DFT results

Formula, System, Theory, Remark, Result
AlH3Cl(ads) → AlH3(ads) + Cl(ads) on Al-terminated D023-ZrAl3(110), -, rev-vdW-DF2, -, "Al–Cl distance in the transition state, breaking bond 3.19 Å; ν‡ (magnitude of the imaginary frequency, fixed slab) 60 cm^-1; transition-state net Bader charge of the adsorbate -1.92 e; ZPE(TS) − ZPE(reactant state) -0.03 eV"
the reaction Al(CH3CH(CH2)CH3)2Cl* → Al(CH3CH(CH2)CH3)2* + Cl* on Al/Cu-terminated η2-CuAl(001) (axes b < c < a), -, rev-vdW-DF2, -, "Al–Cl distance in the transition state, breaking bond 4.54 Å; ν‡ (magnitude of the imaginary frequency, fixed slab) 17 cm^-1; transition-state net Bader charge of the adsorbate -0.50 e; ZPE(TS) − ZPE(reactant state) -0.02 eV"
cleavage of one Al–Cl bond in adsorbed Al(CH3CH(CH2)CH3)Cl2 to give adsorbed Al(CH3CH(CH2)CH3)Cl and Cl on Al-terminated Ni2Al3(10-11), -, rev-vdW-DF2, -, "Al–Cl distance in the transition state, breaking bond 3.43 Å; ν‡ (magnitude of the imaginary frequency, fixed slab) 58 cm^-1; transition-state net Bader charge of the adsorbate -1.49 e; ZPE(TS) − ZPE(reactant state) -0.02 eV"
the reaction AlCl3* → AlCl2* + Cl* on Al/Ni-terminated NiAl(110) precovered with 8.5 CO per nm², 0.94 nm² cell, rev-vdW-DF2, "the barrier may be too high, as the path starts above the reactants' lowest state; the saddle has no imaginary mode on a rigid slab", "Al–Cl distance in the transition state, breaking bond 2.81 Å; transition-state net Bader charge of the adsorbate 0.07 e; ZPE(TS) − ZPE(reactant state) -0.01 eV"